Task: estimate the EAM (force field) result for TaW2Mo in P2/m.
Answer: Hill shear modulus 122.8 GPa, modulus of elasticity (Hill average) 319.1 GPa, ν (Hill average) 0.299, isotropic aggregate V_P 5.107 km/s, polycrystalline transverse sound velocity 2.733 km/s and θ_D from the mean sound velocity 358.6 K